1. AuPbAsO4 [P-1]: r2SCAN+rVV10 electron effective mass m* 0.66 mₑ